gaseous Ru(MeCp), name: (methylcyclopentadienyl)ruthenium
functional: r2SCAN-D4//ωB97X-D3(BJ)
vertical ionization potential: 5.60 eV

gas-phase reaction In(NEt2)3 → In(NEt2)2 + NEt2
functional: PBE0-D3(BJ)
reactant In-N distance to the leaving group: 2.055 Å
total Wiberg-Mayer bond index to the leaving ligand: 0.81
relaxed force constant of the breaking bond: 213 N/m
q_Bader(leaving ligand) in the reactant: -0.53 e
De to unrelaxed fragments: 236 kJ/mol

an isolated pair of neutral Ti and Ba atoms, lowest electronic state found, relative to the separate atoms
functional: scalar-relativistic MP2
remark: not checked against measurements
V(r = 0.4 Å): 3721.1 eV
V(r = 0.45 Å): 2708.7 eV
V(r = 0.5 Å): 1979.3 eV
V(r = 0.6 Å): 1083.6 eV
V(r = 0.7 Å): 639.4 eV
V(r = 0.8 Å): 404.2 eV

transition state for diffusion of C into the Si-terminated C54-TiSi2(111) surface, axes a < b < c, 1.5 C atoms/nm², between its most stable site on the surface and that up to 2.15 Å deep
functional: rev-vdW-DF2
remark: the clean surface is partly reconstructed
lower frequency of the two C modes orthogonal to the reaction coordinate in a rigid host: 343 1/cm
higher of the two C vibrational frequencies perpendicular to the path (host atoms fixed): 741 1/cm

gas-phase dissociative ionization e⁻ + InMe2(O2CH) → InMe2 + O2CH⁺ (rearranged) + 2 e⁻
functional: B2GP-PLYP-D3(BJ)//ωB97X-D3(BJ)
remark: not checked against measurements
minimum energy thermochemically required for the reaction at 0 K: 12.17 eV

indium gallium zinc oxide [P2/m, monoclinic], W-Zn pair (W_In–Zn_Ga), Ga and Zn ordered in rows, charge +2, on the In site with 6 O at 2.15 to 2.21 Å, atom: O with 1 W at 1.84 Å, 1 Zn at 2.16 Å and 1 In at 2.30 Å, 1.8 Å from the defect
functional: HSE06 ΔSCF on r2SCAN geometries
remark: such values missed their lab check
O 1s core-level shift relative to the same site in the perfect crystal: 1.31 eV
O 1s core-level binding energy shift relative to the average over O sites in the perfect crystal: 1.21 eV

TiN(100) (clean surface), reaction Ru(chd)(CO)3 → Ru(chd)(CO)2* + CO* (Ru(chd)(CO)3 = tricarbonyl(1,3-cyclohexadiene)ruthenium) at a full inhibitor layer of butylphosphonic acid (bound by BuPO3H2 → PC4H10O3* + ½ H2; 5.6 per nm²), cell footprint 1.78 nm², gas pressure set to 10 Pa
functional: transition-state theory on optB88-vdW//r2SCAN+rVV10
remark: not checked against measurements; a surface atom is drawn up, over an unknown barrier; from a constrained structure, not a true saddle; its electronic state is in doubt; the final products' energy is unknown; with estimated vibrations
log₁₀ of the net reaction rate per surface site (s⁻¹) at 150 °C, side reactions ignored: -101.8
log₁₀ of the net reaction rate per surface site (s⁻¹) at 250 °C, side reactions ignored: -82.9
log₁₀ of the net reaction rate per surface site (s⁻¹) at 350 °C, side reactions ignored: -70.0

clean Mo(110), reaction [C2H5O]* + Hf(NMe2)4 → NMe2* + [C2H5O]Hf(NMe2)3 (Hf(NMe2)4 = tetrakis(dimethylamido)hafnium) at a full inhibitor layer of ethanol (bound by EtOH → C2H5O* + ½ H2; 5.9 per nm²), less one molecule per cell,, slab cell with a surface area of 1.54 nm²
functional: r2SCAN+rVV10
remark: not checked against measurements; the reference layer relaxed to a lower form; the separated products may be too high
energy of the separated products relative to the separated reactants: 0.34 eV